crystal  system  method  remark  nuclear quadrupole coupling constant C_Q of ¹⁷O [MHz]
a-InGaZnO4  O atom (bonded to 2 In, 1 Ga and 1 Zn; 3.59 Å from the defect) at interstitial H (charge -1; as H on metal; nearest metals In at 1.8 Å, In at 1.9 Å, Ga at 3.1 Å, Ga at 3.2 Å and Zn at 3.4 Å)  HSE06 on r²SCAN geometries  such values missed their lab check; a learned potential made the glass; usually not the lowest form at this charge; includes a lasting rearrangement of the glass; the sign means little, as η is near 1  -1.38